Computed values

We ran DFT-r2SCAN on Ba6Sc2W3O18 [R-3m, #166] and found that its energy separation ΔE to the next valence band is 0.00 eV.
When C18H18N4O10S2 [P-1, #2] is calculated with r2SCAN+rVV10, the energy separation ΔE to the next valence band is 0.03 eV.
We ran r2SCAN+rVV10 on C18H11F [P2_1, #4] and found that its energy separation ΔE to the next valence band is 0.00 eV.
We ran r2SCAN+rVV10 on KCaTaS4 [P21/m] and found that its energy separation ΔE to the next valence band is 0.03 eV.
We ran DFT-r2SCAN on RbGaBP2O8(OH) [P2_1/c, #14] and found that its energy separation ΔE to the next valence band is 0.00 eV.
We ran r2SCAN+rVV10 on K2ZnSiTe4 [I-42m] and found that its energy separation ΔE to the next valence band is 0.00 eV.
We ran DFT-r2SCAN on LiSr3TaO6 [R-3c] and found that its energy separation ΔE to the next valence band is 0.00 eV.
We ran DFT-r2SCAN on NaAlSe2 [C2/c, #15] and found that its energy separation ΔE to the next valence band is 0.00 eV.